1. amorphous InGaZnO4 (cooled at 270 K/ps), O atom (bonded to 2 Ga and 1 Zn at 1.83 to 1.96 Å), defect-free, quenched sample 3: r²SCAN with semicore states (remark: such values missed their lab check; a learned potential made the glass) quadrupole coupling C_Q of ¹⁷O 5.04 MHz